Simulation summary

formula  system  functional  remark  result
AlN (aluminum nitride)  Be$_{\mathrm{Al}}$-Sc$_{\mathrm{Al}}$ complex, charge +1, spin 1, about C1 symmetry, nucleus: Al with 4 N at 1.85 to 1.94 Å, 3.81 Å from the atom with the most spin  DD-PBE0 on HSE06 geometries  -  ²⁷Al nuclear quadrupole coupling constant (NQCC) 8.06 MHz; net spin within the atom's Voronoi cell -0.002 electrons
amorphous-phase In$_{2}$O$_{3}$  In atom (bonded to 4 O and 1 H; to 5 O without the defect; 2.08 Å from the defect) at an O vacancy holding one H (charge +1; as H on metal; the missing O was bonded to 4 In; nearest metals In at 2.2 Å, In at 2.3 Å, In at 2.3 Å, In at 2.6 Å and In at 3.9 Å)  HSE06 on r²SCAN geometries  such values missed their lab check, which had only other elements; a learned potential made the glass  C_Q (e²qQ/h) of ¹¹⁵In -263 MHz